First-principles data

Compound; Space group; Case; Theory; Remark; E_f [eV]
dhcp aluminum; P63/mmc, #194; neutral monovacancy (Vac(Al)) (site 2 of 2), supercell size: 36 atoms, reference: pure elements; DFT-LDA; doubtful: it includes the strain energy of another functional's geometry; 0.79